* Ir3CoLa2 (R-3m): PBEsol+SOC (remark: doubtful: it includes the strain energy of another functional's geometry) energy of mixing from LaIr2 and LaCo2 in the Fd-3m structure -33.44 meV/atom